Calculations on the band of the Hf-O stretch of O bonded to C and Hf (the lower in wavenumber of 2 such; one mode per cell) at the reacting site after the step O-H* + Hf(OEt)4 → O-Hf(OEt)3* + EtOH on α-cristobalite SiO2(101) with 4.9 single silanols per nm² (1.6 nm² cell) with rev-vdW-DF2 (remark: not checked against measurements; the product may have lower forms) yield an infrared intensity I⊥ (per cell, field perpendicular to the surface plane) of 10 km/mol.